Computed values

zinc-blende AsB, interstitial Cl diffusion, charge state -1 by CCSD(T) embedded in RPA+ (remark: this method missed its lab check) -> migration barrier (in all three dimensions) 1.76 eV